Computed values

Within B2GP-PLYP-D3(BJ)//ωB97X-D3(BJ), the gas-phase dissociative ionization e⁻ + PH2(vinyl) → PH2 + C2H3⁺ + 2 e⁻ (remark: not checked against measurements) is found to have a minimum energy thermochemically required for the reaction at 0 K of 11.97 eV.
the gas-phase ion-pair formation e⁻ + Mo(EtCp)(CO)2 → Mo(CO)2⁺ + EtCp⁻ + e⁻ was studied in r2SCAN-D4//ωB97X-D3(BJ) (remark: not checked against measurements), where its minimum energy thermochemically required for the reaction at 0 K equals 9.94 eV.
the reaction Ga(CF3)(g) + e⁻ → Ga(g) + CF3⁺(g) + 2e⁻ was studied in B2GP-PLYP-D3(BJ)//ωB97X-D3(BJ) (remark: not checked against measurements), where its minimum energy thermochemically required for the reaction at 0 K equals 11.82 eV.
Within ωB97M-V//ωB97X-D3(BJ), the gas-phase dissociative ionization e⁻ + MnI(CO)5 → MnI(CO)4⁺ + CO + 2 e⁻ (remark: not checked against measurements; far from the other functionals; a ground state's spin is unsure) is found to have a minimum energy thermochemically required for the reaction at 0 K of 8.61 eV.
the gas-phase dissociative electron attachment e⁻ + SnMe3(OiPr) → SnMe3 + OiPr⁻ was studied in B2GP-PLYP-D3(BJ)//ωB97X-D3(BJ) (remark: not checked against measurements), where its minimum energy thermochemically required for the reaction at 0 K equals 1.86 eV.
Cl-atom loss on electron ionization of gaseous GeOCl (products: GeO⁺ + Cl + 2 e⁻) was studied in B2GP-PLYP-D3(BJ)//ωB97X-D3(BJ) (remark: not checked against measurements), where its minimum energy thermochemically required for the reaction at 0 K equals 12.10 eV.
electron-impact ion-pair formation from gas-phase SiF2Cl giving SiFCl⁺ and F⁻ was studied in B2GP-PLYP-D3(BJ)//ωB97X-D3(BJ) (remark: not checked against measurements), where its minimum energy thermochemically required for the reaction at 0 K equals 11.24 eV.
the gas-phase ion-pair formation e⁻ + BCl(NMe3) → BCl⁻ + NMe3⁺ + e⁻ was studied in B2GP-PLYP-D3(BJ)//ωB97X-D3(BJ) (remark: not checked against measurements), where its minimum energy thermochemically required for the reaction at 0 K equals 8.32 eV.